Sr3ZnN (Pm-3m) by r²SCAN => largest atomic magnetic moment 0.05 μ_B, spontaneous magnetization 0.02 T, modulus of the electron spin polarization P(E_F) 9 %
ScPSO7 (P1) by r²SCAN => frequency of the strongest IR mode between 770 and 1250 cm⁻¹ 1139 cm-1, IR intensity ratio I_max(770–1250 cm⁻¹)/I_total(full spectrum) 17 %, maximum IR mode intensity (770–1250 cm⁻¹) 1635 km/mol per formula unit, ΣI_IR/V (770–1250 cm⁻¹) 50.30 km/mol per Å³
RaPd2P2 (P4/mmm) by r²SCAN => theoretical density 7.60 g/cc, decomposition energy (negative if stable) -7 meV atom⁻¹, cohesive energy (E_coh) 4.13 eV per atom, DOS at the Fermi level 0.21 per eV per atom
SrSbSeF (C2/m, #12) by rev-vdW-DF2 => theoretical density 5.27 g/cc, DOS at the Fermi level 0.01 per eV per atom